## HgP2 (space group I4122)
r2SCAN+rVV10 results
net magnetic moment μ: 0.00 μ_B/atom

## Cs2RbBiTe3 (space group P213), (111) surface
r2SCAN+rVV10 results
γ_surf: 0.28 J/m²

## Hf4Rb4Ge3O16 (space group Pba2), (201) surface plane
DFT-r2SCAN results
remark: may be polar
γ_surf: 0.75 J/m²

## AlF3 (aluminium trifluoride) (space group Im-3), temperature: 300, grain: 20
DFT-r2SCAN results
r2SCAN BTE lattice thermal conductivity along c at 300 K: 15.19 W/m-K
expt.: AlF3 (phase not stated): thermal conductivity = 0.31 W/(m K) (cross-plane, 0.194-0.544 um film on sapphire)

## Si2Te3 (silicon sesquitelluride) (space group Cm), temperature: 600, bands: hse06, carriers: electrons, doping: 19
r2SCAN's bands fitted to HSE06's (with spin-orbit coupling) results
band-gap energy of the bands employed, from HSE06 with spin-orbit coupling (SOC): 2.37 eV

## Nb2ZrY2B10 (space group P6mm), spin-orbit: if heavy
DFT-r2SCAN results
electrical resistivity of a square nanowire 8 nm wide at 300 K (r2SCAN, with any SOC correction): 28.5 μΩ cm

## Zn(OH)2·H2O (space group Cc), (11-1) surface plane
DFT-r2SCAN results
remark: may be polar
γ_surf: 0.63 J/m²

## As2Te3 (diarsenic tritelluride) (space group P21/c)
DFT-HSE06 results
calculated band-gap energy: 1.10 eV
expt.: band gap = 1.0 eV

## Zr2B2N (space group R-3m)
DFT-r2SCAN results
average volume per atom: 11.0 Å³/atom

## CuNb2 (space group P4/nmm)
DFT-r2SCAN results
density: 8.59 g/cm³
E_coh: 5.52 eV per atom
N(EF): 0.699 per eV per atom

## AlTc3W2 (space group P4/mmm)
a learned potential, on a structure that the potential relaxed and DFT didn't results
volume of the MLFF-optimized structure without DFT optimization: 14.66 Å³/atom
MLIP formation energy (MLIP-relaxed structure, no DFT relaxation): -0.215 eV per atom
MLIP energy above competing phases (MLIP-relaxed structure, no DFT relaxation): -14 meV atom⁻¹

## WO (tungsten(II) oxide) (space group Cccm)
r2SCAN+U results
maximum local magnetic moment: 1.58 μ_B
net magnetization: 0.00 T
abs(P(EF)): 0.00 %
ferromagnetic stabilization energy relative to the lowest competing magnetic order: -355 meV per magnetic atom

## Mo2Si5 (space group I4/mmm)
DFT-PBEsol results
net magnetic moment μ: 0.00 μ_B/atom

## Ga2ZnHf (space group P4/mmm)
DFT-PBEsol results
phonon-limited resistivity along the most conductive direction at 300 K, including spin-orbit coupling: 8.02 μΩ cm
resistivity anisotropy ρ_max/ρ_min with SOC: 1.13
electrical resistivity due to phonon scattering at 77 K in the Ziman approximation, with spin-orbit interaction: 1.43 μΩ cm
relative temperature coefficient of the electron-phonon resistivity, d(ln ρ)/dT, at 300 K with spin-orbit coupling (SOC): 0.357 % per K
τ_Drude (300 K, SOC): 14.6 fs
plasma frequency (PBEsol+SOC): 6.21 eV

## PbAuF5 (space group C2/c)
DFT-HSE06 results
assured Nv*K* for electrons (HSE06): 1.8
assured electron density-of-states effective mass (HSE06): 1.89 m_e
HSE06 minimum same-k energy spacing from the lowest conduction band to the next near the conduction band minimum (up to 5 eV): 0.50 eV
larger of the electron and hole density-of-states effective masses (HSE06): 3.38 m_e

## TiCdCs2O4 (space group I-4)
DFT-r2SCAN results
density: 5.00 g/cm³
energy relative to competing phases: 27 meV atom⁻¹
E_coh: 4.56 eV per atom